DFT (PBEsol) predicts that InBPAs [R3m] has a N(E) within ~0.2 eV of EF of 0.297 states/eV per atom and a Fermi velocity averaged over the Fermi surface of 7.339 10⁵ m/s.
DFT (PBEsol) predicts that SrMgAg₅ [I-4m2, tetragonal] ((001) biaxial strain, ε = -1%) has a N(E) within ~0.2 eV of EF of 0.402 states/eV per atom, an E_strained − E_unstrained of 1.707 meV per atom and a mean in-plane normal stress in the tension-positive convention of -1.410 GPa.